{"compound": "Zr2PdGe2", "space_group": "P4/mbm", "method": "r2SCAN", "resistivity × MFP, worst axis [×10⁻¹⁶ Ω m²]": 25.9}
{"compound": "SrHoIO6", "space_group": "P-31c", "method": "r2SCAN shifted to the HSE06 gap", "RI at 589 nm (polarization ⊥ c)": 1.82, "index of refraction for c-polarized light (589 nm)": 1.75}
{"compound": "La11Zn4Al9", "space_group": "Cmmm", "method": "r2SCAN", "mean atoms-in-molecules (AIM) basin volume for La [Å³]": 25.1, "mean atoms-in-molecules (AIM) basin volume for Zn [Å³]": 23.1, "mean atoms-in-molecules (AIM) basin volume for Al [Å³]": 28.8}
{"compound": "Tl4Ce3YS8", "space_group": "R-3m", "method": "r2SCAN+rVV10", "mean atoms-in-molecules (AIM) charge on Tl [e]": 0.60, "mean atoms-in-molecules (AIM) charge on Ce [e]": 1.86, "mean atoms-in-molecules (AIM) charge on Y [e]": 2.02, "mean atoms-in-molecules (AIM) charge on S [e]": -1.25}
{"compound": "BaYCuCoO5", "space_group": "P4/nmm", "method": "r2SCAN", "mean combined spin moment of each Cu atom and the polarization it induces [μB]": 0.67, "mean combined spin moment of each Co atom and the polarization it induces [μB]": 3.53}
{"compound": "Pd2InO4", "space_group": "I41/a", "method": "r2SCAN", "elastic modulus c11 [GPa]": 283, "elastic modulus c12 [GPa]": 130, "elastic modulus c13 [GPa]": 107, "elastic modulus c33 [GPa]": 241, "elastic modulus c44 [GPa]": 65.5, "elastic modulus c66 [GPa]": 69.0}
{"compound": "Ba(SeH)F", "space_group": "Amm2", "method": "r2SCAN", "calculated energy gap [eV]": 3.22}
{"compound": "ScHf2Ir9", "space_group": "P4/mmm", "method": "r2SCAN", "calculated Eg^SOC [eV]": 0.00}
{"compound": "CsRbZrTe3", "space_group": "C2/c", "method": "r2SCAN+rVV10", "mean atoms-in-molecules (AIM) charge on Cs [e]": 0.79, "mean atoms-in-molecules (AIM) charge on Rb [e]": 0.78, "mean atoms-in-molecules (AIM) charge on Zr [e]": 1.78, "mean atoms-in-molecules (AIM) charge on Te [e]": -1.12}
{"compound": "Cs2IrF7", "space_group": "C2/c", "method": "r2SCAN", "nearest-neighbour bond length d(Ir–F) [Å]": 1.93, "nearest-neighbour bond length d(Cs–F) [Å]": 2.91}
{"compound": "KPaN2", "space_group": "R-3m", "method": "HSE06", "calculated minimum direct band gap [eV]": 3.65, "calculated Eg^SOC [eV]": 2.97, "calculated minimum direct band gap with spin-orbit coupling [eV]": 3.43}
{"compound": "Nb2OsB2", "space_group": "P4/mnc", "method": "r2SCAN", "unsigned quadrupole coupling constant (QCC) of B [MHz]": 0.286, "highest NQR transition frequency for B [MHz]": 0.143}
{"compound": "TiCo10B3", "space_group": "Fm-3m", "method": "r2SCAN", "number of 3d electrons per titanium atom in filled states": 2.9, "centre of gravity of the occupied Ti 3d states with respect to the Fermi energy [eV]": -2.43, "number of 3d electrons per cobalt atom in filled states": 7.8, "centre of gravity of the occupied Co 3d states with respect to the Fermi energy [eV]": -2.41, "number of 2p electrons per boron atom in filled states": 2.9, "centre of gravity of the occupied B 2p states with respect to the Fermi energy [eV]": -4.53}
{"compound": "La6Sb2As3Se", "space_group": "C2/m", "method": "r2SCAN+rVV10", "Se 4p partial density of states at the Fermi level per eV per Se atom": 0.034}
{"compound": "GaOF", "space_group": "Fddd", "method": "r2SCAN", "volume [Å³ per atom]": 9.8}
{"compound": "tetragonal V2O(PO4)", "method": "r2SCAN+U", "volume dependence of the magnetic moment, ∂ln m/∂ln V": 0.10, "bulk modulus of elasticity [GPa]": 173}
{"compound": "Ba2Mg2As2O", "space_group": "P6_3/mmc", "method": "r2SCAN+rVV10", "hydrostatic pressure coefficient of the energy gap [meV/GPa]": -30.2, "calculated ∂Eg/∂(ln V) [eV]": 1.63, "calculated hydrostatic deformation potential of the lowest direct gap (dE/d ln V) [eV]": 1.37, "bulk modulus of elasticity [GPa]": 54.1}
{"compound": "La6CuIn5", "space_group": "Cmmm", "method": "r2SCAN", "number of 5d electrons per lanthanum atom in filled states": 2.2, "centre of gravity of the occupied La 5d states with respect to the Fermi energy [eV]": -1.69, "number of 4f electrons per lanthanum atom in filled states": 0.1, "centre of gravity of the occupied La 4f states with respect to the Fermi energy [eV]": -0.99, "number of 3d electrons per copper atom in filled states": 9.7, "centre of gravity of the occupied Cu 3d states with respect to the Fermi energy [eV]": -2.53}
{"compound": "Yb3BiRu4O14", "space_group": "R-3m", "method": "r2SCAN", "N(EF) [per eV per atom]": 0.81}
{"compound": "C9H6INO", "space_group": "P2_1/c", "method": "r2SCAN+rVV10", "calculated energy gap [eV]": 2.26}
{"compound": "CaLa2YBi4", "space_group": "P2/m", "method": "r2SCAN+rVV10", "mean atoms-in-molecules (AIM) basin volume for Ca [Å³]": 15.3, "mean atoms-in-molecules (AIM) basin volume for La [Å³]": 25.0, "mean atoms-in-molecules (AIM) basin volume for Y [Å³]": 18.2, "mean atoms-in-molecules (AIM) basin volume for Bi [Å³]": 47.9}
{"compound": "CeScS3", "space_group": "Cmcm", "method": "r2SCAN", "μ_Ce [μB]": 0.96}
{"compound": "CsGeBr2F", "space_group": "Cm", "method": "r2SCAN+rVV10", "effective electron mass in the a direction [mₑ]": 0.30, "me*[010] [mₑ]": 0.33, "effective electron mass along c* [mₑ]": 6.3}
{"compound": "FrZnCmTe3", "space_group": "Cmcm", "method": "r2SCAN+rVV10 shifted to the HSE06 gap", "na(589 nm)": 2.95, "n (E ∥ b, λ = 589 nm)": 2.67, "index of refraction for c-polarized light (589 nm)": 2.94}
{"compound": "CaCoRuB2", "space_group": "I-4m2", "method": "r2SCAN", "volume [Å³ per atom]": 14.0}
{"compound": "CaGe2P2", "space_group": "P4_2mc", "method": "r2SCAN", "density [g/cm³]": 3.67}
{"compound": "NaAg4F7", "space_group": "P1", "method": "r2SCAN", "largest magnetic moment from the spin density integrated over an atomic sphere [μB]": 0.47}
{"compound": "CdZnNi2F8", "space_group": "Cmmm", "method": "r2SCAN+U", "nearest-neighbour bond length d(Ni–F) [Å]": 1.99, "nearest-neighbour bond length d(Zn–F) [Å]": 2.02, "nearest-neighbour bond length d(Cd–F) [Å]": 2.19}
{"compound": "Cr6MnFe", "space_group": "P4/mmm", "method": "r2SCAN", "ε″ (interband, 0.5 eV)": 29, "ε″ (interband, 0.75 eV)": 28, "ε″ (interband, 1 eV)": 23, "ε″ (interband, 1.25 eV)": 19, "ε″ (interband, 1.5 eV)": 20, "ε″ (interband, 2 eV)": 24}
{"compound": "Ni2AuAl", "space_group": "P4/mmm", "method": "r2SCAN", "reflectance at 450 nm [%]": 52, "reflectance at 550 nm [%]": 58, "reflectance at 633 nm [%]": 63, "reflectance at 650 nm [%]": 64}
{"compound": "Ce5B2N6", "space_group": "C2/m", "method": "r2SCAN", "calculated energy gap [eV]": 0.00}
{"compound": "La2Ni3CuP4", "space_group": "P-4m2", "method": "r2SCAN", "unsigned quadrupole coupling constant (QCC) of Cu [MHz]": 5.48, "highest NQR transition frequency for Cu [MHz]": 2.74}